First-principles data

crystal; space group; system; functional; distance from the Na atom to its nearest neighbour, P (charge -2) [Å]; displacement of the Na atom from the lattice site (charge -2) [Å]
AlInP2; No. 115; substitutional Na on the In site; HSE06; 2.61; 0.01